DFT results

- α-cristobalite SiO2(101) with a single-silanol density of 4.9 nm⁻², band of the Si-O stretch of OH bonded to Si (mixed with the bend of OH bonded to Si; motion of the slab's own bonds; 8 modes per cell) at the reacting site before the step O-H* + SiMe3Cl → O-SiMe2Cl* + CH4, lateral cell size 1.6 nm²: PBEsol (remark: not checked against measurements; rough, from few k-points) in-plane IR intensity per cell (x + y) 960 km/mol